{"formula": "Cu2ZnSiSeS3", "sg": "No. 8", "xc": "r2SCAN", "remark": "with a line 96% as strong at 490 cm⁻¹", "position of the strongest infrared absorption line [1/cm]": 464}